cubic Tl3AsTe3 (No. 198) / HSE06 / computed Eg: 0.9 eV
monoclinic LaBi2 (No. 12) / isotropic Eliashberg theory in PBEsol / Tc (isotropic Migdal–Eliashberg): 0.1 K
rhombohedral Li4MgTe3 (No. 166) / r²SCAN+rVV10 / computed Eg: 2.6 eV
monoclinic CsHgSbTe3 (No. 9) / r2SCAN / net magnetic moment μ: 0.0 μB per atom
MgFeScO4 (R3m), gap: HSE06, wavelength: 193, thickness: 500 / r²SCAN+U with independent particles and HSE06's gap, at long wavelengths / n(0) (IPA): 1.99 / zero-frequency birefringence at the independent-particle level: 0.046
CaCd2Sb2 (P-3m1) / G0W0 from r²SCAN (with r²SCAN's spin-orbit coupling added) / computed direct bandgap Eg,dir (G0W0 with SOC): 0.72 eV / computed difference between the direct and fundamental band gaps (G0W0+SOC): 0.08 eV
cubic Li4Mg12Al4SiAs12 (No. 197) / HSE06 / computed Eg: 1.2 eV
monoclinic Ag2AuSn5P6 (No. 8) / r2SCAN / calculated density: 6.12 g/cm³ / signed distance to the hull of all other phases (positive above): 33 meV atom⁻¹ / atomisation energy per atom: 3.31 eV/atom
stibioclaudetite (SbAsO3) (P21/c) / r²SCAN, of the electrons alone, at long wavelengths / Δn: 0.134 / index of refraction (n): 2.054
rock-salt CaO (Fm-3m), temperature: 300 / HSE06 / lattice contribution to the thermal conductivity at 300 K, maximum over all directions (Boltzmann transport, HSE06): 25.44 W/mK / average isotopically pure lattice thermal conductivity at 300 K (BTE, HSE06): 26.39 W/mK / 4-phonon scattering normalised by total scattering for heat-transporting modes at 300 K (phonon Boltzmann equation, HSE06 hybrid DFT): 10.0 % / MFP below which phonons contribute 50% of κ_lat at 300 K (HSE06, BTE): 32.2 nm / BTE-calculated a-axis lattice thermal conductivity κL at T = 300 K at the HSE06 level: 25.44 W/mK / lattice thermal conductivity along the b axis at 300 K from the Boltzmann transport equation with HSE06: 25.44 W/mK [measured: thermal conductivity = 14 W/(m K) (ceramic, pore-free)]
monoclinic NbVTe2Cl6O2F8 (No. 8) / r²SCAN+rVV10 / enthalpy of formation: -2.1 eV/atom
monoclinic CuGaTeSe (No. 9), temperature: 600, bands: hse06, carriers: holes, doping: 19 / strained cells' levels (r²SCAN, without spin-orbit coupling) / hole deformation potential: 2.2 eV
hexagonal KBa2SrTi2Ta2O12 (No. 194) / r2SCAN / bulk elastic modulus: 162 GPa
rhombohedral CsSiI3 (No. 160) / r²SCAN+rVV10 / lowest optical phonon frequency: 34 cm⁻¹ / highest optical phonon frequency for q → 0 including the nonanalytic term: 253 cm⁻¹ / frequency ω for in-phase motion of cesium and its periodic copies: 37 cm⁻¹
monoclinic Sb4Se5S (No. 11) / r²SCAN+rVV10 / modulus of rigidity: 14 GPa / Young's modulus E: 35 GPa
tetragonal Ir2Pt4InSn (No. 123) / PBEsol / enthalpy of formation: -0.2 eV/atom